DFT results

Formula  Case  Method  Remark  Result
decomposition of surface-bound HCHO to surface-bound CH2 and oxygen adatom on Rh(211)  -  harmonic transition-state theory on RPBE//rev-vdW-DF2  -  log10 k_fwd (s⁻¹) at 200 °C -0.3; log10 k_fwd (s⁻¹) at 300 °C 2.0; log10 k_fwd (s⁻¹) at 400 °C 3.5; log10(k_rev/s⁻¹) at 300 °C, per site at unit coverages -0.9; log10 of the reactive sticking probability at 300 °C -7.8
scission of surface-bound CH3C(O)2CHC(CH3)O into surface-bound CH3C(CH)O and CH3C(O)O on Ru(0001)  -  harmonic transition-state theory on r2SCAN+rVV10//rev-vdW-DF2  the same calculation in rev-vdW-DF2 missed its lab check on barriers  log10 k_fwd (s⁻¹) at 200 °C 8.9; log10 k_fwd (s⁻¹) at 300 °C 9.8; log10 k_fwd (s⁻¹) at 400 °C 10.4; log10(k_rev/s⁻¹) at 300 °C, per site at unit coverages -2.7
surface reaction SiF3CH3(ad) → CH3(ad) + SiF3(ad) on Si-terminated MoSi2(10-11) (hexagonal phase)  -  harmonic transition-state theory on r2SCAN+rVV10//rev-vdW-DF2  the same calculation in rev-vdW-DF2 missed its lab check on barriers  log10 k_fwd (s⁻¹) at 200 °C -9.6; log10 k_fwd (s⁻¹) at 300 °C -5.9; log10 k_fwd (s⁻¹) at 400 °C -3.3; log10(k_rev/s⁻¹) at 300 °C, per site at unit coverages -8.6; log10 of the reactive sticking probability at 300 °C -18.7
Mo(110) surface reaction step Al(CH3)3(s) + MoF6(s) → Al(CH3)3F(s) + MoF5(s), with (s) denoting an adsorbed surface species  -  harmonic transition-state theory on RPBE//rev-vdW-DF2  an adsorbed state has a lower form, perhaps behind a barrier; only an estimate, as no saddle converged  log10 k_fwd (s⁻¹ per site, unit coverages) at 200 °C 12.8; log10 k_fwd (s⁻¹ per site, unit coverages) at 300 °C 12.8; log10 k_fwd (s⁻¹ per site, unit coverages) at 400 °C 12.8
*CCHCHCHC → *CCHCHCC + *H on the Al/Ir-terminated IrAl(110) facet  -  harmonic transition-state theory on r2SCAN+rVV10//rev-vdW-DF2  the same calculation in rev-vdW-DF2 missed its lab check on barriers  log10 k_fwd (s⁻¹) at 200 °C -6.4; log10 k_fwd (s⁻¹) at 300 °C -3.0; log10 k_fwd (s⁻¹) at 400 °C -0.6; log10(k_rev/s⁻¹) at 300 °C, per site at unit coverages 1.2
*CoH(PF3) → *Co(PF3) + *H on the Al/Co-terminated CoAl(110) facet  -  harmonic transition-state theory on optB88-vdW//rev-vdW-DF2  the same calculation in rev-vdW-DF2 missed its lab check on barriers; a ligand is bound by another atom than usual; the program warned about an electronic state  log10 k_fwd (s⁻¹) at 200 °C 12.2; log10 k_fwd (s⁻¹) at 300 °C 12.5; log10 k_fwd (s⁻¹) at 400 °C 12.7
the reaction Ir(acac)3* → Ir(CH3C(O)CC(CH3)O)(acac)2* + H* on Ir(111) precovered with 15.5 Si per nm²  1.61 nm² cell, acac: acetylacetonate  harmonic transition-state theory on optB88-vdW//rev-vdW-DF2  the same calculation in rev-vdW-DF2 missed its lab check on clean surfaces' barriers  log10 k_fwd (s⁻¹) at 200 °C 5.9; log10 k_fwd (s⁻¹) at 300 °C 6.7; log10 k_fwd (s⁻¹) at 400 °C 7.2; log10 of the reactive sticking probability at 300 °C -5.2
dissociation of adsorbed MoO(NH3)Cl2 into adsorbed MoO(NH2)Cl2 and H on Mo/N-terminated β-Mo2N(001)  -  harmonic transition-state theory on r2SCAN+rVV10//rev-vdW-DF2  the same calculation in rev-vdW-DF2 missed its lab check on barriers  log10 k_fwd (s⁻¹) at 200 °C 4.9; log10 k_fwd (s⁻¹) at 300 °C 6.1; log10 k_fwd (s⁻¹) at 400 °C 6.9; log10(k_rev/s⁻¹) at 300 °C, per site at unit coverages -3.5
the reaction SiI3N(CH3)2* → SiI2N(CH3)2* + I* on Si-terminated C49-TiSi2(021) (axes a < c < b)  -  harmonic transition-state theory on rev-vdW-DF2  this method missed its lab check on barriers  log10 k_fwd (s⁻¹) at 200 °C 10.4; log10 k_fwd (s⁻¹) at 300 °C 10.9; log10 k_fwd (s⁻¹) at 400 °C 11.3; log10(k_rev/s⁻¹) at 300 °C, per site at unit coverages -2.9; log10 of the reactive sticking probability at 300 °C -0.4
elementary step CH2C(CH2)C(CH2)CH2* + * → CH2C(CH)C(CH2)CH2* + H* on RuAl(100) with Al termination  -  harmonic transition-state theory on rev-vdW-DF2  this method missed its lab check on barriers  log10 k_fwd (s⁻¹) at 200 °C -5.1; log10 k_fwd (s⁻¹) at 300 °C -1.9; log10 k_fwd (s⁻¹) at 400 °C 0.3; log10(k_rev/s⁻¹) at 300 °C, per site at unit coverages 8.7
reaction Ti(CH3CH(CH3)O)(CH3C(CH3)O)* → Ti(CH3CH(CH3)O)* + CH3C(CH3)O* on Al-terminated Al3Ti(110)  -  harmonic transition-state theory on rev-vdW-DF2  this method missed its lab check on barriers; the program warned about an electronic state; the saddle has no imaginary mode on a rigid slab  log10 k_fwd (s⁻¹) at 200 °C -1.7; log10 k_fwd (s⁻¹) at 300 °C 0.9; log10 k_fwd (s⁻¹) at 400 °C 2.6
surface reaction CH3C_ads → CH3_ads + C_ads at the Si-terminated (10-12) surface of NbSi2  -  harmonic transition-state theory on optB88-vdW//rev-vdW-DF2  the same calculation in rev-vdW-DF2 missed its lab check on barriers; the surface itself rearranges  log10 k_fwd (s⁻¹) at 200 °C -8.7; log10 k_fwd (s⁻¹) at 300 °C -4.8; log10 k_fwd (s⁻¹) at 400 °C -2.1; log10(k_rev/s⁻¹) at 300 °C, per site at unit coverages -2.4
CH2CCHC* → CHCCHC* + H* on the Ni/Si-terminated NiSi(010) surface (lattice parameters b < a < c)  -  harmonic transition-state theory on rev-vdW-DF2  this method missed its lab check on barriers; the surface itself rearranges  log10 k_fwd (s⁻¹) at 200 °C 1.8; log10 k_fwd (s⁻¹) at 300 °C 3.8; log10 k_fwd (s⁻¹) at 400 °C 5.2; log10(k_rev/s⁻¹) at 300 °C, per site at unit coverages 8.7
AlHI2* → AlI2* + H* step on the Al-terminated γ-TiAl(110) slab  -  harmonic transition-state theory on rev-vdW-DF2  this method missed its lab check on barriers  log10 k_fwd (s⁻¹) at 200 °C 12.0; log10 k_fwd (s⁻¹) at 300 °C 12.2; log10 k_fwd (s⁻¹) at 400 °C 12.3; log10(k_rev/s⁻¹) at 300 °C, per site at unit coverages 7.8; log10 of the reactive sticking probability at 300 °C 0.0